| Compound | Space group | Functional | E$_{form}$ [eV per atom] |
|---|---|---|---|
| CoCuPt8 | Cmmm | r²SCAN | -0.07 |
| Lu$_2$RuP | Amm2, no. 38 | r²SCAN | -1.02 |
| NbCdI4 | C2/m | HSE06+D3(BJ) | -0.67 |
| LaAgMgGa4 | P4/mmm | SOGGA | -0.29 |